Computed values

We ran DFT-LDA on Nb5 Sn6 V1 Y1 in Cmm2 (remark: doubtful: it includes the strain energy of another functional's geometry) and found that its ΔH_mix relative to YNb₆Sn₆ (P6/mmm) and YV₆Sn₆ (P6/mmm) is 10.34 meV per atom.